| Formula | System | Functional | Remark | Result |
|---|---|---|---|---|
| amorphous InGaZnO4 | O atom (bonded to 1 In and 2 Ga; 3.40 Å from the defect) at an O vacancy (charge +2; the missing O was bonded to 1 In and 2 Zn; nearest metals In at 2.2 Å, Zn at 2.4 Å, Zn at 2.5 Å, Ga at 2.7 Å and Ga at 2.8 Å) | HSE06 on r2SCAN geometries | such values missed their lab check; a learned potential made the glass | C_Q (e²qQ/h) of ¹⁷O 5.69 MHz |
| amorphous In-Ga-Zn-O (In:Ga:Zn = 4:1:1) | O atom (bonded to 1 Ga and 3 Zn at 1.83 to 2.19 Å), defect-free, melt-quenched sample 1 | r2SCAN with semicore states | such values missed their lab check; a learned potential made the glass | C_Q (e²qQ/h) of ¹⁷O -1.37 MHz |
| amorphous indium gallium oxide with an atomic In:Ga ratio of 1:1 | O atom (bonded to 3 In and 1 Ga; 3.06 Å from the defect) at interstitial H (charge -1; as H on metal; nearest metals In at 1.8 Å, Ga at 2.1 Å, In at 2.3 Å, Ga at 3.3 Å and In at 3.4 Å) | HSE06 on r2SCAN geometries | such values missed their lab check; a learned potential made the glass; usually not the lowest form at this charge; the sign means little, as η is near 1 | C_Q (e²qQ/h) of ¹⁷O 1.81 MHz |
| amorphous In-Ga-Zn-O (In:Ga:Zn = 4:2:3) | O atom (bonded to 4 In at 2.09 to 2.28 Å), defect-free, melt-quenched sample 5 | LAK on r2SCAN geometries | such values missed their lab check; a learned potential made the glass | C_Q (e²qQ/h) of ¹⁷O -2.42 MHz |
| amorphous In-Ga-Zn-O (In:Ga:Zn = 2:1:1) | O atom (bonded to 3 In; to 3 In and 1 Ga without the defect; 1.45 Å from the defect) at interstitial H (charge -1; as a hydroxyl; nearest metals Ga at 2.4 Å, In at 2.7 Å, In at 2.7 Å, In at 2.8 Å and In at 2.8 Å) | r²SCAN | such values missed their lab check; a learned potential made the glass; metals trap two of the electrons, and in HSE06 such forms are almost never as stable as charge +1 | C_Q (e²qQ/h) of ¹⁷O 3.47 MHz; quadrupole asymmetry parameter η 0.55 |
| amorphous In-Ga-Zn-O (In:Ga:Zn = 1:2:1) | O atom (bonded to 1 In and 2 Ga; 2.64 Å from the defect) at interstitial H (charge +1; as a hydroxyl; nearest metals Ga at 2.4 Å, Ga at 2.4 Å, Zn at 2.4 Å, Ga at 2.7 Å and Zn at 2.8 Å) | r²SCAN | such values missed their lab check; a learned potential made the glass; the sign means little, as η is near 1 | C_Q (e²qQ/h) of ¹⁷O 5.18 MHz; quadrupole asymmetry parameter η 0.96 |
| amorphous In-Ga-Zn-O (In:Ga:Zn = 2:1:2) | O atom (bonded to 3 In and 1 Ga; 3.69 Å from the defect) at interstitial H (charge +1; as a hydroxyl; nearest metals In at 2.6 Å, Zn at 2.7 Å, In at 2.7 Å, In at 2.7 Å and In at 2.8 Å) | r²SCAN | such values missed their lab check; a learned potential made the glass | C_Q (e²qQ/h) of ¹⁷O 3.73 MHz; quadrupole asymmetry parameter η 0.30 |
| amorphous In-Ga-Zn oxide (In:Ga:Zn = 1:3:6) | O atom (bonded to 1 Ga and 2 Zn; 3.14 Å from the defect) at an O vacancy (charge 0; the missing O was bonded to 1 In, 2 Ga and 1 Zn; nearest metals Ga at 1.6 Å, Ga at 1.7 Å, Zn at 1.8 Å, In at 2.8 Å and Ga at 3.2 Å) | LAK on r2SCAN geometries | such values missed their lab check; a learned potential made the glass | C_Q (e²qQ/h) of ¹⁷O 5.02 MHz |